Calculated properties

elementary step N2H4* + O* → NH2NH* + OH* on Ru(0001) / optB88-vdW//rev-vdW-DF2 (remark: not checked against measurements) / surface reaction energy ΔE, each adsorbate in its own cell 0.01 eV
gaseous AlCl(OtBu), name: (tert-butoxo)chloroaluminium / ωB97X-D3(BJ) / zero-point vibrational energy (ZPVE) 3.491 eV
formation of 2 carbon adatoms from surface-bound C2 on the aluminum/rhodium-terminated (110) facet of RhAl / harmonic transition-state theory on RPBE//rev-vdW-DF2 (remark: only an estimate, as no saddle converged) / base-10 logarithm of the forward reaction rate constant in s⁻¹ at 200 °C -19.1 / base-10 logarithm of the forward reaction rate constant in s⁻¹ at 300 °C -13.5 / base-10 logarithm of the forward reaction rate constant in s⁻¹ at 400 °C -9.5 / log10 of the reverse rate coefficient in s⁻¹ per surface site at 300 °C, for unit coverages of the reacting species 5.8
a-InGaZnO4 model prepared by cooling at 270 K/ps, O atom (bonded to 3 Ga; 2.77 Å from the defect) at an O vacancy (charge +2; the missing O was bonded to 1 In and 2 Ga; nearest metals Ga at 2.1 Å, In at 2.2 Å, Ga at 2.4 Å, Zn at 3.0 Å and Ga at 3.0 Å) / HSE06 on r2SCAN geometries (remark: such values missed their lab check; a learned potential made the glass; includes a lasting rearrangement of the glass) / ¹⁷O quadrupolar coupling constant C_Q 6.83 MHz